cubic rhodium (space group Fm-3m), He_i at the pure edge dislocation, b = (1/2)⟨110⟩,, Burgers vector 1/2⟨110⟩, line along ⟨112⟩, glide plane (111), one defect per 9.3 Å of line by GGA-PBEsol => distance between He and its closest neighboring atom at the core 1.84 angstrom, Loewdin partial charge of the helium atom at the dislocation core 0.14 e, separation between the most favourable binding site and the centre of the dislocation core 4.2 angstrom, excess Voronoi volume of the lowest-energy site, evaluated in the undecorated dislocation core 3.5 %